DFT results

Zr5Co [Cmcm], no spin; r²SCAN; crystallographic density D_x 6.82 g/cm^3; atomization energy per atom 5.55 eV per atom; D(E_F) 0.924 per eV per atom
Ca4CuIn12 [Im-3m]; r²SCAN; crystallographic density D_x 6.23 g/cm^3; energy relative to competing phases 54 meV/atom; atomization energy per atom 2.79 eV per atom; D(E_F) 0.44 per eV per atom
Zr3Co8Cu [R3m], spin-unpolarized; r²SCAN; crystallographic density D_x 8.77 g/cm^3; atomization energy per atom 4.94 eV per atom; D(E_F) 0.94 per eV per atom
L12 Fe3Au; r²SCAN; crystallographic density D_x 11.21 g/cm^3; energy relative to competing phases 96 meV/atom; atomization energy per atom 4.26 eV per atom; D(E_F) 1.04 per eV per atom
La3NiZn3 [Imm2]; r²SCAN; crystallographic density D_x 6.52 g/cm^3; energy relative to competing phases 27 meV/atom; atomization energy per atom 3.30 eV per atom; D(E_F) 0.83 per eV per atom
La2Mn3IrSi4 [P-4m2]; r²SCAN; crystallographic density D_x 6.82 g/cm^3; energy relative to competing phases 8 meV/atom; atomization energy per atom 5.09 eV per atom; D(E_F) 0.41 per eV per atom
double perovskite Ba2InNbO6; r²SCAN+rVV10; crystallographic density D_x 6.77 g/cm^3; energy relative to competing phases -68 meV/atom; atomization energy per atom 6.08 eV per atom
BaCdS2 [Pnma]; r²SCAN+rVV10; crystallographic density D_x 4.95 g/cm^3; energy relative to competing phases 13 meV/atom; atomization energy per atom 4.05 eV per atom
NbCoSn half-Heusler; r²SCAN; crystallographic density D_x 8.62 g/cm^3; energy relative to competing phases -157 meV/atom; atomization energy per atom 5.11 eV per atom; vs measured: density = 8.51 g/cm³ (half-Heusler, polycrystal, 99.86% dense, spark plasma sintered, Archimedes)
Cu2ZnIn2S5 [Cm]; r²SCAN; crystallographic density D_x 4.63 g/cm^3; energy relative to competing phases 12 meV/atom; atomization energy per atom 3.58 eV per atom
GaVO3 [P6_3/mmc]; r²SCAN+U; crystallographic density D_x 5.40 g/cm^3; energy relative to competing phases 63 meV/atom
CaTh3N4 [Cmmm]; r²SCAN+rVV10; crystallographic density D_x 9.78 g/cm^3; energy relative to competing phases 30 meV/atom; atomization energy per atom 6.78 eV per atom; D(E_F) 0.29 per eV per atom
Zn5O2(AsO4)2 [P-1]; r²SCAN+U+rVV10; crystallographic density D_x 5.61 g/cm^3; energy relative to competing phases 39 meV/atom
GaAl2N3 [Cm]; r²SCAN; crystallographic density D_x 4.27 g/cm^3; energy relative to competing phases 6 meV/atom; atomization energy per atom 5.36 eV per atom
TeSe3O9 [Cc]; r²SCAN; crystallographic density D_x 4.37 g/cm^3; energy relative to competing phases 96 meV/atom; atomization energy per atom 3.40 eV per atom
MgZn2S3 [Cmc2_1]; r²SCAN+rVV10; crystallographic density D_x 3.41 g/cm^3; energy relative to competing phases 28 meV/atom; atomization energy per atom 3.59 eV per atom
antiperovskite Y3TlC; r²SCAN; crystallographic density D_x 6.78 g/cm^3; energy relative to competing phases -163 meV/atom; atomization energy per atom 5.05 eV per atom; D(E_F) 0.06 per eV per atom
AlB2 [P6/mmm]; r²SCAN; crystallographic density D_x 3.17 g/cm^3; energy relative to competing phases 18 meV/atom; D(E_F) 0.12 per eV per atom; vs measured: density = 3.19 g/cm³ (298 K)
SrPbTi2O6 [I4mm]; r²SCAN; crystallographic density D_x 6.56 g/cm^3; energy relative to competing phases 8 meV/atom; atomization energy per atom 6.08 eV per atom
HfTa3N6 [P2_1/m]; r²SCAN; crystallographic density D_x 13.14 g/cm^3; energy relative to competing phases 52 meV/atom; atomization energy per atom 7.27 eV per atom; D(E_F) 0.13 per eV per atom
Ti2O(PO4)2·2H2O [P-1]; r²SCAN+rVV10; crystallographic density D_x 2.76 g/cm^3; energy relative to competing phases 5 meV/atom; atomization energy per atom 5.36 eV per atom
Zn3(AsO4)2·4H2O [P-1]; r²SCAN+rVV10; crystallographic density D_x 3.82 g/cm^3; energy relative to competing phases 1 meV/atom; atomization energy per atom 3.90 eV per atom
Ba2YFe3O8 [P4/mmm]; r²SCAN; crystallographic density D_x 6.07 g/cm^3; energy relative to competing phases 10 meV/atom; atomization energy per atom 5.73 eV per atom
Sn3SbTe2 [Pnma]; r²SCAN+rVV10; crystallographic density D_x 6.69 g/cm^3; energy relative to competing phases 21 meV/atom; atomization energy per atom 3.21 eV per atom; D(E_F) 0.37 per eV per atom